Computed values

According to PW6B95-D3(BJ)//ωB97X-D3(BJ), the gas-phase reaction Si(CH3)3(OCH3) + SiF(OH)(OSiH3)2 → Si(CH3)3(OSiF(OSiH3)2) + CH3OH (second reactant: a molecular model of a silanol beside a fluoride; surface modeled: silica) (remark: not checked against measurements) has a 298 K reaction enthalpy of -28.6 kJ mol⁻¹.
At the r2SCAN+rVV10 level, a vacancy of oxygen at the 180-degree domain wall on (100) in polar orthorhombic (Pca21) HfO2 (with the tetragonal pattern reversed and the polar layers in register, charge +2, defect at (0.25, 0.25, 0.25) of the non-polar parent's cell, 4-fold O site, one defect per 51 Å² of wall) (remark: not checked against measurements; uncorrected for its images' field, which can attract the wall) shows a magnitude of the defect energy difference between the two domains of 0.003 eV.
At the DD-r2SCAN level, interstitial Rh in alpha-Al2O3 [R-3c] (net spin 2 μB at charge +1 and 1 μB at charge 0) shows a total mass-weighted distortion ΔQ (+1/0) of 5.69 amu^½ Å and a largest atomic displacement between the +1 and 0 charge states of 0.47 Å.
According to DFT-r2SCAN, a Ga atom (neighbours O at 1.80, 1.84, 1.86 and 1.88 Å; nearest metal Zn at 3.15 Å; 2.41 Å from the defect) at interstitial H (charge +1; as a hydroxyl; nearest metals Ga at 2.4 Å, In at 2.6 Å, Zn at 3.2 Å, Zn at 3.4 Å and Ga at 3.8 Å) in InGaZnO4 in a low-density amorphous state at 5.24 g/cm³ (remark: not checked against measurements; a learned potential made the glass; the structure isn't a minimum in HSE06; without the cell's charged background, about 0.2 eV higher per unit of positive charge; with the core hole its sign may differ) has a ΔE_B(Ga 1s, initial state) with respect to the pristine-film Ga average of 0.25 eV and a change in the atom's initial-state Ga 1s binding energy on introducing the defect of 0.39 eV.
According to RPBE//r2SCAN+rVV10, the reaction SiH3CH3(g) → SiH2CH3* + H* (dissociative adsorption) at the two atoms of one dimer (bare Si and bare Si) on adsorbate-free Si(001)-2×1 with one Sb atom on the nearest crystallographically similar top site not bonded to the site (2.36 nm² simulation cell) (remark: not checked against measurements) has a reactant adsorption energy (negative if bound) of -0.02 eV and an energy change on going from the separated reactants to the product of -1.68 eV.
At the RPBE level, substitutional Ti in Ni (nickel) (remark: this method missed its lab check) shows a principal value of the isotropic elastic dipole tensor, P (positive = expansive) of 4.1 eV.
According to PBEsol on rescaled r2SCAN geometries, S at a vacancy trap on the Al sublattice of AlIr [Pm-3m, no. 221] (S coordinated by 6 Ir and 2 Al) (remark: not checked against measurements; the real crystal is probably full of vacancies, unlike this ideal one; the small cell strains the interstitial, raising its energy) has an interstitial S–vacancy binding energy without zero-point correction (positive = attractive) of 3.57 eV and a trapping energy of interstitial sulfur at the vacancy (positive if trapping is favourable, including r2SCAN zero-point energy) of 3.60 eV.
At the r2SCAN+rVV10 level, one Ta atom on suspended single-layer 1H-WSe2 with a pair of neighbouring V_Se in the upper face (relaxed adsorption configuration, approached from below) shows a QTAIM charge of Ta of 0.83 e, a μ_Ta (Hirshfeld) of 2.81 μ_B, a total magnetisation of 5 μ_B, a nearest-neighbor Ta–Se distance of 2.50 Å and a nearest-neighbor Ta–W distance of 3.14 Å.
According to HISS, complex of one oxygen vacancy and 2 hydrogen atoms near the a-Al2O3/a-InGaZnO4 interface (6.6 Å into the a-InGaZnO4 from interface 2) (remark: one site in one model; a metastable level in HSE06; the passivant doesn't stay bonded at the defect; includes a wider rearrangement of the stack; the same calculation in HSE06 missed its lab check) has a +3/+2 trap level above the valence band edge of amorphous InGaZnO4 of 2.22 eV.
At the harmonic transition-state theory on rev-vdW-DF2 level, the elementary step CH3CH2CH* + * → CH3CH2C* + H* on θ-CuAl2(001) with Al termination (remark: this method missed its lab check on barriers; the surface itself rearranges) shows a log10(k_f/s⁻¹) at 200 °C of 0.7, a log10(k_f/s⁻¹) at 300 °C of 3.0, a log10(k_f/s⁻¹) at 400 °C of 4.6 and a 300 °C reverse rate constant per site at unit coverages, log10(k/s⁻¹) of 5.3.
According to DFT-r2SCAN, missing O atom with H added, near the boundary of amorphous SiO2 on amorphous InGaZnO4 (2.2 Å into the a-InGaZnO4 from interface 1) (remark: one site in one model; shallow levels aren't counted; the passivant doesn't stay bonded at the defect; includes a wider rearrangement of the stack; its depth differs with its charge) has a q for E_VBM ≤ E_F ≤ E_CBM in a-InGaZnO4 of 3 e.
According to a mean-field microkinetic model on optB88-vdW//rev-vdW-DF2 (worse than guessing on published processes), thermal ALD of NiAl on Al/Ni-terminated NiAl(110) from Ni(EtCp)2, then Al(CH3CH(CH2)CH3)3 (doses: 10 Pa for 2 s then 100 Pa for 10 s, with 5 s purges) (remark: this model missed its lab check; growth from the precursor alone may be false; the model has no sink for the precursor's carbon, so any that stays limits growth; no growth of NiAl, with solid C favoured; that may be false, as this functional puts deposition too far uphill; not yet steady) has a net Al loading per cycle at T = 200 °C of 0.026 atoms/nm² and a net Ni loading per cycle at T = 200 °C of 0.035 atoms/nm².
At the DD-PBE0 level, O interstitial in amorphous Ga-Zn-O (Ga:Zn = 2:1) (where the defect of charge 0 is a peroxide species, first O coordinated to Ga at 1.90 Å and Zn at 2.15 and 2.31 Å, second to Zn at 2.01 and 2.04 Å) (remark: a learned potential made the glass; not checked against measurements, and a related check on crystals missed; one site in one model) shows an E_c − ε(0/2-) of 2.13 eV and an ε(0/2-) − E_v of 2.30 eV.
According to DFT-r2SCAN, interstitial Cl in amorphous Ga-Zn oxide (Ga:Zn = 1:5) (charge -1, as a chloride ion, with Cl bonded to Zn at 2.38 Å, Zn at 2.42 Å, Zn at 2.57 Å, Zn at 2.74 Å) (remark: a learned potential made the glass) has a highest harmonic vibrational frequency of the defect atoms (host fixed) of 251 cm^-1 and a Bader charge on that Cl atom of -0.67 e.
At the ωB97M-V//ωB97X-D3(BJ) level, the gas-phase dissociative ionization e⁻ + Mo(SiMe3)F5 → MoF5⁺ + SiMe3 + 2 e⁻ (remark: not checked against measurements; the neutral has a lower form) shows a thermodynamic energy threshold E_thr at 0 K of 11.81 eV.
According to ωB97M-V//r2SCAN+rVV10, the reaction O-H* + SiH(NMe2)3 → O-SiH(NMe2)2* + HNMe2 (first ligand exchange) on amorphous SiO2 with a surface OH concentration of 4.1 per nm² (1.45 nm² simulation cell) (remark: not checked against measurements; one patch of a glass that a learned potential made) has a reactant adsorption energy (negative if bound) of -1.24 eV, an E_rxn (separated products vs. separated reactants) of -1.02 eV, an energy of the separated products relative to the separated reactants, at the best site found of -1.36 eV, an E(adsorbed products) − E(separated reactants), before desorption of -1.29 eV and an energy required to desorb the gaseous product of 0.27 eV.